Formula & Space group & System & Theory & Remark & Result & expt. \\
\hline
In7AlN8 & Amm2 & - & DFT-r2SCAN & doubtful: the gap is so narrow that the bands may be inverted & hole mass (harmonic mean over directions) 0.111 m_e & - \\
C18H8B2N4O4 & P-1 & at 3 GPa & rVV10 & doubtful & hole mass (harmonic mean over directions) 0.893 m_e & - \\
strontium tantalum hydride SrTaH$_{7}$ & P2$_{1}$/m & at a pressure of 6 GPa & DFT-r2SCAN & - & hole mass (harmonic mean over directions) 0.924 m_e & - \\
Sc$_{2}$In$_{2}$BN$_{5}$ & R3m & - & DFT-PBEsol & - & hole mass (harmonic mean over directions) 0.689 m_e & - \\
cesium bismuth telluride CsBiTe$_{2}$ & R3m & - & TASK & doubtful & hole mass (harmonic mean over directions) 2.096 m_e & - \\
C8H4N2S2 & P21/c & - & rVV10 & - & hole mass (harmonic mean over directions) 2.508 m_e & - \\
lutetium scandium aluminum oxide Lu$_{2}$ScAlO$_{6}$ & C2/m & - & SCAN & - & hole mass (harmonic mean over directions) 1.258 m_e & - \\
ordered Ga$_{0.5}$Al$_{0.5}$P & P3m1 & (0001) plane strained biaxially by +2%, remaining dimensions unchanged & DFT-PBEsol & - & hole mass (harmonic mean over directions) 0.386 m_e; energy relative to the unstrained cell 9.912 meV/atom; mean in-plane stress, positive in tension 3.883 GPa & - \\
Ag4CuAuNb2Te8 & I-4m2 & - & DFT-r2SCAN & - & hole mass (harmonic mean over directions) 0.436 m_e & - \\
ytterbium oxysulfide (Yb$_{2}$O$_{2}$S) & P$\bar{3}$m1 & at a pressure of 6 GPa & SG4 & 4f levels left out & hole mass (harmonic mean over directions) 0.869 m_e & - \\
LuAlO3 & R3m & - & DFT (LDA) & - & hole mass (harmonic mean over directions) 0.858 m_e & - \\
Cu2ZnTiS2Se2 & Fmm2 & - & DFT-PBEsol & - & hole mass (harmonic mean over directions) 0.802 m_e; shear modulus (Hill average) 17.48 GPa; Young's modulus (Hill average) 48.86 GPa; Poisson's ratio (Hill average) 0.398; longitudinal speed of sound in a polycrystal 4.605 km/s & - \\
AlGaTe2 & Cm & - & mBJ & - & hole mass (harmonic mean over directions) 0.410 m_e & - \\
hexagonal tungstic oxide & P6/mmm & - & DFT-r2SCAN & doubtful & hole mass (harmonic mean over directions) 1.839 m_e & - \\
wurtzite GaP & P63mc & at 4 GPa & DFT-r2SCAN & - & hole mass (harmonic mean over directions) 0.299 m_e & GaP (zincblende, F-43m) at ambient pressure: hole mass = 0.5 m_e (300 K) \\
lead bismuth niobium oxide Pb$_{2}$BiNbO$_{6}$ & R3 & - & optB88-vdW & - & hole mass (harmonic mean over directions) 0.665 m_e & - \\